First-principles data

We ran r2SCAN on Bi on Cu's site at the coherent twin boundary on (111) in Cu [Fm-3m] (remark: not checked against measurements) and found that its E_seg at the site nearest the fault plane, negative for binding is -0.073 eV.
We ran rev-vdW-DF2 on CH3Cl adsorbed on Mo/N-terminated β-Mo2N(001) and found that its zero-point energy change on adsorption (ΔZPE) is 0.02 eV, its net atoms-in-molecules (AIM) charge of the adsorbate is -0.06 e, its work function shift on adsorption at 1 adsorbate per 1.08 nm² is -0.56 eV and its ω_max of the adsorbate (harmonic) is 3079 cm-1.
We ran RPBE//rev-vdW-DF2 on the elementary step *SiIN(C(CH3)(NCH(CH3)2))(CH(CH3)2) → *SiI + *iPr-amd on the Si termination of NiSi2(111) (iPr-amd: N,N'-diisopropylacetamidinate) (remark: the surface itself rearranges; a lower path, on which other bonds change too, may exist) and found that its reaction barrier measured from the adsorbed reactant is 0.93 eV.
We ran scalar-relativistic r²SCAN on an isolated pair of neutral S and Ti atoms (lowest electronic state found, spin-unrestricted) and found that its difference between the numbers of majority- and minority-spin electrons at 0.45 Å is 0.00, its difference between the numbers of majority- and minority-spin electrons at 0.6 Å is 4, its difference between the numbers of majority- and minority-spin electrons at 0.8 Å is 4, its difference between the numbers of majority- and minority-spin electrons at 0.9 Å is 4, its difference between the numbers of majority- and minority-spin electrons at 1 Å is 4 and its difference between the numbers of majority- and minority-spin electrons at 1.1 Å is 2.
We ran transition-state theory on r²SCAN+rVV10 on the reaction ethanedithiol → C2H5S2* + H* (by S-H scission; ethanedithiol = 1,2-ethanedithiol) on amorphous Al2O3 surface with an OH density of 7.2 nm⁻² (surface cell area 1.11 nm², p = 10 Pa) (remark: this method missed its lab check on sticking probabilities; one patch of a glass that a learned potential made; the product can fall back, so it assumes a further step that takes 1 s; the slab has a lower form; with estimated vibrations) and found that its log10 of the site-normalized net reaction rate in s⁻¹ at 150 °C, with competing channels neglected is -6.4, its log10 of the site-normalized net reaction rate in s⁻¹ at 250 °C, with competing channels neglected is -8.1, its log10 of the site-normalized net reaction rate in s⁻¹ at 350 °C, with competing channels neglected is -9.3 and its log10 of the site-normalized net reaction rate in s⁻¹ at 450 °C, with competing channels neglected is -10.2.
When F_N in GaN (charge +1, spin 1/2, about Cs symmetry, nucleus: N with 4 Ga at 1.94 to 1.95 Å, 1.95 Å from the atom with the most spin) is calculated with r²SCAN on HSE06 geometries (remark: this charge is never the stable one), the ¹⁴N nuclear quadrupole coupling constant is -0.14 MHz and the local spin population from Voronoi analysis is 0.074 electrons.
When the gas-phase reaction SiH3OCH(CH2N(CH3)2)(CH3) → SiH3OCH(CH2NCH3)(CH3) + CH3 is calculated with ωB97M-V//PBE0-D3(BJ) in PySCF (remark: not checked against measurements), the reaction enthalpy at 298 K is 330.3 kJ/mol.
When the fourth intermediate in the aqueous cleavage of the Si-N bond of Si(NH2)3-NHSiH3 (a cluster model of silicon nitride) by acid hydrolysis with H3O⁺ (3 further explicit waters, etchant at 1 mol/L, associative path; at this point: adduct) is calculated with ωB97M-V/SMD//B3LYP-D4, the WBI(Si–N_leaving) is 0.67, the charge of the central Si in Knizia's intrinsic atomic orbital scheme is 1.74 e and the intrinsic atomic orbital (IAO) charge of the departing nitrogen is -1.19 e.
We ran LC-ωPBE-D3(BJ)/SMD//B3LYP-D4 on the aqueous reaction Si(OCH3)3(CH=CH2) + H2O → Si(OH)(OCH3)2(CH=CH2) + CH3OH (undissociated molecules at 1 mol/L in pure water, no explicit solvent) (remark: checked against only a few measurements) and found that its Gibbs free energy change for the reaction at 25 °C is -8.6 kJ/mol.
We ran LDA on Al/Ta co-doped orthorhombic Pbcn HfO2 with 12.5% Al and 12.5% Ta on the cation sites (fully relaxed, single Hf24Al4Ta4O64 SQS) (remark: not checked against measurements) and found that its minimum pseudocubic lattice parameter is 4.808 angstrom, its intermediate pseudocubic lattice constant is 5.067 angstrom and its maximum pseudocubic lattice parameter is 5.576 angstrom.
We ran CCSD(T)//ωB97X-D3(BJ) on gaseous AlMe(OSiMe3) (name: methyl(trimethylsiloxo)aluminium) (remark: not checked against measurements) and found that its vertical IE is 7.18 eV, its AIE (cation rearranges) is 6.25 eV, its E(neutral) − E(anion) with both at the neutral equilibrium geometry is 0.92 eV, its adiabatic electron affinity is 1.25 eV and its anion vertical electron detachment energy (VEDE) is 1.59 eV.
We ran HSE06 on r²SCAN+rVV10 geometries on antipolar orthorhombic (Pbca) Hf0.5Zr0.5O2 with Ge on 3.12% of the cation sites and uncompensated vacancies on 1.56% of the O sites (stress-free, one quasi-random Zr16Hf15GeO63 cell) (remark: not checked against measurements) and found that its computed E_gap (counting any defect levels) is 3.86 eV.